Formula; Symmetry; Functional; Magnetic moment [Bohr magnetons per atom]
Dy₃Zn₃Si₂Ge; #189; r²SCAN; 1.61